Computed values

According to MS-PBEl, V4Ta3Hf in Cmmm (remark: doubtful: it includes the strain energy of another functional's geometry) has a ΔHf of 0.07 eV per atom. According to PET-MAD-S 1.6 (machine-learned potential), Pb2KRbSb2 in P3m1 has a ΔHf of -0.47 eV per atom. At the rVV10 level, AgCuNiSn in Pmmm shows a ΔHf of 0.06 eV per atom. At the DFT-r2SCAN level, Zn2Cd3Se2Te3 in Imm2 shows a ΔHf of -0.62 eV per atom. At the r2SCAN+D3(BJ) level, C10H12N4O5S in P1 shows a ΔHf of -0.41 eV per atom. According to PET-OMat-S (machine-learned potential), Pd5V4Nb in P4/mmm has a ΔHf of -0.20 eV per atom. According to AM05, Ti2Sn in P63/mmc (remark: doubtful: it includes the strain energy of another functional's geometry) has a ΔHf of -0.40 eV per atom. According to MACE-MPA-0 (machine-learned potential), Bi3TiAl2O9 in P-3m1 has a ΔHf of -2.17 eV per atom. According to r2SCAN+rVV10, Mo4S3SeTe4 in P3m1 has a ΔHf of -0.57 eV per atom. At the DFT-HSE06 level, PtS2F2 in C2/m (remark: doubtful: it includes the strain energy of another functional's geometry) shows a ΔHf of -0.39 eV per atom. At the r2SCAN+rVV10 level, SnHgSeTe in Amm2 shows a ΔHf of -0.15 eV per atom. At the DFT-HSE06 level, SbAlO3 in R3m shows a ΔHf of -2.13 eV per atom. At the PET-OMAD-S (machine-learned potential) level, RbKCs2Te6 in Cm shows a ΔHf of -0.72 eV per atom. According to DFT-PBEsol, InTi4SiN2 in P-6m2 has a ΔHf of -1.31 eV per atom. According to mBEEF, BaHfSb2O8 in C2/m has a ΔHf of -2.36 eV per atom. According to DFT-r2SCAN, EuAgGa3 in I4mm (remark: not the ground state) has a ΔHf of -0.45 eV per atom. According to DFT (LDA), SnCuPd2 in Fm-3m has a ΔHf of -0.42 eV per atom. At the PET-OMat-S (machine-learned potential) level, Sn3PdPt2LaCa2 in Amm2 shows a ΔHf of -0.93 eV per atom. According to DFT-PBEsol, HgSn2Pb3S6 in C2/m has a ΔHf of -0.44 eV per atom. According to DFT-PBEsol, MgCa3Ge4O12 in Pm has a ΔHf of -2.32 eV per atom. At the DFT-r2SCAN level, Nb7Si in I4/mmm shows a ΔHf of -0.10 eV per atom. At the PET-OMat-S (machine-learned potential) level, In4Cr2Ca in I4/mmm (remark: not the ground state) shows a ΔHf of 0.07 eV per atom. At the DFT-PBEsol level, MgNa2H4 in I4/mmm shows a ΔHf of -0.21 eV per atom. According to PET-OMAD-S (machine-learned potential), ordered ScTe0.5Se0.5 in P4/mmm has a ΔHf of -1.38 eV per atom. At the SevenNet-l3i5+D3(BJ) (machine-learned potential) level, CaAl2O4 (monocalcium aluminate) in P21/m shows a ΔHf of -3.14 eV per atom. In the lab, CaAl2O4 (P21/c) shows a formation enthalpy of -2327 kJ/mol (298 K). According to DFT-PBEsol, NbHf3C3N in Amm2 has a ΔHf of -1.19 eV per atom. At the BEEF-vdW level, ZnCo3Ti2 in R-3m shows a ΔHf of -0.18 eV per atom. According to DFT-r2SCAN, Y3CoAl3Si2 in P-62m has a ΔHf of -0.74 eV per atom. According to DFT-PBEsol, CdSn4PbSe6 in P2/m has a ΔHf of -0.45 eV per atom. According to DFT-r2SCAN, Li3Ag5 in P4/mmm has a ΔHf of -0.05 eV per atom. At the DFT-PBEsol level, Al4NP2Sb in Amm2 shows a ΔHf of -0.35 eV per atom. At the DFT-HSE06 level, L21 AlCo2Ta (remark: doubtful: it includes the strain energy of another functional's geometry) shows a ΔHf of -0.58 eV per atom.